Simulation summary

With PET-OMat-S (machine-learned potential), we obtain for NiSnGe (F-43m) a modulus of rigidity (Hill average) of 15.62 GPa, a Young's modulus (Voigt–Reuss–Hill average) of 44.35 GPa, an elastic constant C11 of 136.8 GPa, an elastic constant C12 of 69.03 GPa, an elastic constant C44 of 8.76 GPa and a ν_VRH of 0.419.
Calculations on orthorhombic NiAsSe (Pmn21, no. 31) with SevenNet-0 (machine-learned potential) yield a modulus of rigidity (Hill average) of 19.96 GPa, a Young's modulus (Voigt–Reuss–Hill average) of 55.60 GPa, an ω_max(Γ) of the simulation cell of 234.2 1/cm, a ν_VRH of 0.393, a longitudinal wave velocity of the polycrystalline aggregate of 4.093 km s⁻¹ and an aggregate shear-wave velocity VS of 1.717 km s⁻¹.
Calculations on CuZr2As3 (P-4m2) with PET-OMat-S (machine-learned potential) yield a modulus of rigidity (Hill average) of 30.95 GPa, a Young's modulus (Voigt–Reuss–Hill average) of 84.62 GPa, an elastic constant C11 of 152.9 GPa, an elastic constant C12 of 80.60 GPa, an elastic constant C13 of 90.23 GPa and an elastic constant C33 of 128.6 GPa.
With GGA-PBEsol, we obtain for orthorhombic CaIn2O4 (Cmcm, no. 63) a modulus of rigidity (Hill average) of 65.71 GPa, a Young's modulus (Voigt–Reuss–Hill average) of 171.5 GPa, a ν_VRH of 0.305, a longitudinal wave velocity of the polycrystalline aggregate of 6.102 km s⁻¹ and an aggregate shear-wave velocity VS of 3.232 km s⁻¹.
Calculations on triclinic Cs3KGaI5 (P1, no. 1) with PET-MAD-S 1.6 (machine-learned potential) yield a modulus of rigidity (Hill average) of 4.30 GPa, a Young's modulus (Voigt–Reuss–Hill average) of 10.95 GPa, an ω_max(Γ) of the simulation cell of 106.2 1/cm, a ΔE_mix vs. I4 K4GaI5 and I4 Cs4GaI5 of 7.089 meV per atom, a ν_VRH of 0.273 and a longitudinal wave velocity of the polycrystalline aggregate of 1.946 km s⁻¹.
With PET-OMAD-S (machine-learned potential), we obtain for rhombohedral Sn4TeSeS6 (R3m, no. 160) a modulus of rigidity (Hill average) of 24.52 GPa, a Young's modulus (Voigt–Reuss–Hill average) of 60.15 GPa, an ω_max(Γ) of the simulation cell of 295.7 1/cm, a ΔE_mix vs. R-3m Sn2SeS3 and R-3m Sn2TeS3 of 1.620 meV per atom, a ν_VRH of 0.227 and a longitudinal wave velocity of the polycrystalline aggregate of 3.741 km s⁻¹.
Calculations on monoclinic HfTiO4 (P21/m, no. 11) with GGA-PBEsol yield a modulus of rigidity (Hill average) of 65.30 GPa, a Young's modulus (Voigt–Reuss–Hill average) of 172.8 GPa, a ν_VRH of 0.323, a longitudinal wave velocity of the polycrystalline aggregate of 5.736 km s⁻¹ and an aggregate shear-wave velocity VS of 2.933 km s⁻¹.
Calculations on tetragonal Al5As2Sb3 (I-4m2, no. 119) with PET-OMAD-S (machine-learned potential) yield a modulus of rigidity (Hill average) of 29.77 GPa, a Young's modulus (Voigt–Reuss–Hill average) of 75.76 GPa, an elastic constant C11 of 100.0 GPa, an elastic constant C12 of 23.34 GPa, an elastic constant C13 of 42.78 GPa and an elastic constant C33 of 81.28 GPa.